According to DFT-HSE06, interstitial H near the interface of SiO2 on relaxed Si0.25Ge0.75(001) (amorphous SiO₂ layer, 1.5 Å away from interface 2, bonded to 1 oxygen when the charge is +1 and to 1 silicon when it is -1) (remark: one site in one model; the H stays a proton, with its electrons on the stack's own atoms; this method missed its lab check; includes rebonding) has a trap energy ET − Ev in Si₀.₂₅Ge₀.₇₅ band-edge reference, vertical transition 0 → +1 of -0.25 eV, an ionic relaxation energy in charge state +1 after a vertical transition from charge state 0 of 0.59 eV and a mass-weighted atomic displacement on charge capture or emission, ΔQ (+1/0) of 7.2 amu^½ Å.